Computed values

According to PBEsol ΔSCF on r2SCAN geometries, an oxygen–carbon defect pair (Oᵢ–C_{Si}) in Si (charge 0, atom: O with 2 Si at 1.61 to 1.63 Å, part of the defect) (remark: such values missed their lab check; one k-point can split like atoms by about 0.3 eV) has an O 1s BE shift referenced to the O_i defect with charge 0 of 0.16 eV. According to BEEF-vdW on rescaled rev-vdW-DF2 geometries, O in place of one Si atom 4.2 Å below the Ru/Si-terminated CsCl-type RuSi(110) surface (O relaxes off the site) (remark: the same calculation in rev-vdW-DF2 missed its lab check on pure metals) has a substitution energy ΔE_sub (O reservoir: H₂O gas minus H₂, Si reservoir: solid Si) of 3.62 eV.